First-principles data

[DFT (PBEsol)] Ti2SiGe (P2/m), -1.5% biaxial strain in the (001) plane: longest distance from Si to its first shell of neighbours = 2.855 Å, strain normal to the (001) plane = 1.317 %
[DFT (PBEsol)] ordered Si0.5Sn0.5 (Pmma), (001)-plane biaxial strain: -2.4%: longest distance from Si to its first shell of neighbours = 2.567 Å, strain normal to the (001) plane = 2.070 %
[DFT (PBE)] C1 Si2 (C2/m), (100)-plane biaxial strain: -2.4%: longest distance from Si to its first shell of neighbours = 1.933 Å, strain normal to the (100) plane = 1.714 %
[DFT (r2SCAN)] Pb3 Si5 (Pmm2), (001)-plane biaxial strain: +1%: longest distance from Si to its first shell of neighbours = 2.673 Å, strain normal to the (001) plane = -1.024 %
[DFT (r2SCAN)] SnSi4Ge5 (Imm2), -2% biaxial strain in the (001) plane: longest distance from Si to its first shell of neighbours = 2.406 Å, strain normal to the (001) plane = 1.440 %
[DFT (PBEsol)] ordered W0.5Mo0.5Si2 (P2), (001)-plane biaxial strain: +1%: longest distance from Si to its first shell of neighbours = 2.689 Å, strain normal to the (001) plane = -0.470 %
[PBE+D3(BJ)] orthorhombic SiS2 (Ibam), at 2 GPa: longest distance from Si to its first shell of neighbours = 2.131 Å, change in volume = -9.934 %
[DFT (PBEsol)] Mo2 Si6 W1 (C222), (010)-plane biaxial strain: +1%: longest distance from Si to its first shell of neighbours = 2.688 Å, strain normal to the (010) plane = -0.462 %
[DFT (r2SCAN)] Ge1 Pd1 Pt1 Si1 (P21/m), (100)-plane biaxial strain: +0.5%: longest distance from Si to its first shell of neighbours = 2.590 Å, strain normal to the (100) plane = -0.474 %
[DFT (PBEsol)] Ni2 Si1 (Pnma), (001)-plane biaxial strain: -1.5%: longest distance from Si to its first shell of neighbours = 2.604 Å, strain normal to the (001) plane = 1.470 %
[DFT (PBE)] orthorhombic tridymite (SiO2) (C2221), under uniaxial strain of -2.4% in the [100] direction: longest distance from Si to its first shell of neighbours = 1.627 Å
[DFT (PBEsol)] SnSi3O8 (Cmmm): longest distance from Si to its first shell of neighbours = 1.900 Å
[DFT (PBEsol)] W2MoSi6 (C222), +1.5% biaxial strain in the (001) plane: longest distance from Si to its first shell of neighbours = 2.713 Å, strain normal to the (001) plane = -0.932 %
[DFT (PBEsol)] ordered Sn0.5Ge1.5SiN4 (Pm), (001)-plane biaxial strain: +1.6%: longest distance from Si to its first shell of neighbours = 1.824 Å, strain normal to the (001) plane = -1.085 %
[DFT (PBEsol)] Mn2 O7 Si1 Te1 (Cm), (001)-plane biaxial strain: -1.6%: longest distance from Si to its first shell of neighbours = 1.858 Å, strain normal to the (001) plane = 0.830 %
[DFT (PBE)] N8 Si5 Zr1 (Pm), (010)-plane biaxial strain: +3%: longest distance from Si to its first shell of neighbours = 1.893 Å, strain normal to the (010) plane = -1.151 %
[DFT (r2SCAN)] ordered Sn0.5Si1.5GeC (Cmm2), pressure: 5 GPa: longest distance from Si to its first shell of neighbours = 1.900 Å, change in volume = -4.072 %
[DFT (r2SCAN)] ordered Si0.5Ge0.5 (Ama2), under uniaxial strain of -1.6% in the [100] direction: longest distance from Si to its first shell of neighbours = 2.418 Å, mean transverse strain = 0.303 %
[DFT (PBEsol)] Mg1 O3 Si1 (C2/m), (001)-plane biaxial strain: -1%: longest distance from Si to its first shell of neighbours = 1.620 Å, strain normal to the (001) plane = 0.781 %
[DFT (r2SCAN)] forsterite (Mg2SiO4) (Pnma), -1.6% uniaxial strain along [100]: longest distance from Si to its first shell of neighbours = 1.656 Å, mean transverse strain = 0.338 %
[DFT (PBEsol)] Ge2SiN4 (P21/m), +2% uniaxial strain along [100]: longest distance from Si to its first shell of neighbours = 1.773 Å, mean transverse strain = -0.592 %
[DFT (r2SCAN)] Ir1 Ni3 Si4 (Pm), (010)-plane biaxial strain: -0.75%: longest distance from Si to its first shell of neighbours = 2.690 Å, strain normal to the (010) plane = 1.007 %
[DFT (r2SCAN)] Ca1 Fe1 O6 Si2 (C2/c), under uniaxial strain of -1.5% in the [001] direction: longest distance from Si to its first shell of neighbours = 1.681 Å, mean transverse strain = 0.493 %
[DFT (r2SCAN)] Ge3 Si7 Sn2 (Cm), under uniaxial strain of +1.5% in the [001] direction: longest distance from Si to its first shell of neighbours = 2.538 Å, mean transverse strain = -0.241 %
[DFT (r2SCAN)] C3 Si5 (Pm), pressure: 6 GPa: longest distance from Si to its first shell of neighbours = 2.726 Å, change in volume = -3.948 %
[DFT (PBE)] C3 Mo1 Si2 (Imm2), under uniaxial strain of -2.25% in the [100] direction: longest distance from Si to its first shell of neighbours = 1.901 Å, mean transverse strain = 0.454 %
[DFT (PBEsol)] HfTi3Si4 (Pmmm), -1.5% uniaxial strain along [001]: longest distance from Si to its first shell of neighbours = 2.894 Å, mean transverse strain = 0.595 %
[DFT (PBEsol)] Pd2GeSi (Pmn21), +1.5% uniaxial strain along [001]: longest distance from Si to its first shell of neighbours = 2.845 Å, mean transverse strain = -0.615 %
[DFT (PBEsol)] N2 O1 Si2 (Cmc21), (001)-plane biaxial strain: +1.2%: longest distance from Si to its first shell of neighbours = 1.744 Å, strain normal to the (001) plane = -0.376 %
[DFT (PBEsol)] CSi2N4 (P21/m), -1% uniaxial strain along [010]: longest distance from Si to its first shell of neighbours = 1.750 Å, mean transverse strain = 0.141 %
[DFT (PBE)] NbNiSi4 (F222): longest distance from Si to its first shell of neighbours = 2.738 Å
[DFT (r2SCAN)] GeSiO4 (P21), at 2 GPa: longest distance from Si to its first shell of neighbours = 1.626 Å, change in volume = -7.331 %